{"formula": "silicon (Si)", "sg": "Fd-3m, No. 227", "case": "in shear on (111) along [-1-12], other stresses relaxed", "xc": "DFT-r2SCAN", "volumetric strain at a shear strain of 1.4% [%]": 0.0, "volumetric strain at a shear strain of 3.5% [%]": 0.0, "volumetric strain at a shear strain of 7% [%]": -0.1, "volumetric strain at a shear strain of 10.5% [%]": -0.2, "volumetric strain at a shear strain of 14% [%]": -0.3, "volumetric strain at a shear strain of 17.5% [%]": -0.6}